a FeCoB(0 1 0) slab [Ima2, No. 46] (7.5 Å film) was studied in PBEsol, where its magnetic moment equals 1.0 μB per atom. Within HSE06@PBE, an InAl2P3(0 1 0) slab [Imm2, No. 44] (12.0 Å film) is found to have a theoretical band gap of 1.8 eV. Within HSE06@PBE, strontiofluorite (SrF2) is found to have a theoretical largest eigenvalue gap in the neighborhood of the Fermi level of 9.033 eV and a theoretical gap between the highest occupied and lowest unoccupied levels of 9.033 eV. Within r²SCAN, Ga6PN5 [P31m, No. 157] is found to have an electron effective mass m* of 0.17 mₑ. Within r²SCAN, As at the Ge position (AsGe) in ordered Ge0.25Si0.75 [Fmm2, No. 42] (1 in 8) (remark: doubtful: it includes the strain energy of another functional's geometry) is found to have a substitutional energy of 0.4 eV. Te at the P position (TeP) in cubic GaP (1 in 27) was studied in PBE, where its substitutional energy equals 1.5 eV. Within BLYP, the (010) surface of Na2CdCl4 [Pbam] (5.9 Å film) is found to have an ionization potential (IP) of 6.9 eV. a Tl3AsSe2S(0 1 0) slab [Cm, No. 8] (14.4 Å film) was studied in PBE (remark: doubtful: it includes the strain energy of another functional's geometry), where its surface formation energy equals 0.1 J m-2. Within r²SCAN+D4, the (10-10) face of hexagonal diamond (C) (6.5 Å film, hydrogen-capped) is found to have a CBM depth below vacuum of 0.5 eV. Te at the Sb position (TeSb) in Ga2Al2As3Sb [Pmm2, No. 25] (1 in 4) was studied in PBEsol, where its a-axis lattice constant equals 4.133 angstrom, its b-axis lattice constant equals 8.159 angstrom, its unit-cell edge length c equals 5.803 angstrom, its avg. dopant–NN distance (4 neighbors) equals 2.710 angstrom and its volumetric strain based on volume per atom equals 0.839 %. Within PBEsol, Sc3GaAl4N8 [R-3m, No. 166] is found to have a theoretical band gap of 1.2 eV. MgZnSSe [P3m1] was studied in PBE, where its mean atomic volume equals 23 Å³/atom.